First-principles data

Crystal; Symmetry; System; Theory; Remark; Result
Nb2TcRhAs2; Pmc21; -; r2SCAN; -; net spin moment 0.00 μ_B/atom
B-containing Σ = 5 (310) CSL boundary in Au; -; -; PBE; -; "grain boundary energy 0.033 J m-2; ideal work of separation 1.55 J m-2; segregation energy of the most weakly bound solute -0.638 eV; GB expansion 0.620 Å"
Mg6TlIn2; P-62m; -; r2SCAN; -; ΔEf -0.10 eV atom⁻¹
BiRhTe; P213; (1 1 0) surface; r2SCAN+rVV10; -; surface formation energy 1.17 J m-2
LiPtInGa; F-43m; -; r2SCAN; -; volume 16.0 Å³ per atom
Tl-doped SnS (10^17.7 cm⁻³) grown at 360 °C with an anion share of 1; -; -; HSE (33% exact exchange) defect energies in mass action; -; "base-10 logarithm of the hole concentration per cm³ 18.49; supersaturation (μ − μ_sat) -0.286 eV"
Ta3MoC4; Pm-3m; (100) surface; PET-MAD; -; "ΔE_ads of undissociated CH4 (relaxed and computed with an ML potential) -0.06 eV; MLIP energy of adjacent coadsorbed CH4 fragments (MLIP-relaxed structures) 0.58 eV"
Cu2O doped to 10^19.9 cm⁻³ with sodium, grown at 875 °C in 10^−2 bar of hydrogen with the anion chemical potential a fraction 0.6 of the way from the anion-poor to the anion-rich limit, and subsequently annealed at 600 °C; -; -; r2SCAN; hydrogen from H2 or its compound with the anion, whichever gives it the lower chemical potential; "acceptor level EA 0.145 eV; log10(compensating charge concentration [cm^-3]) 16.07"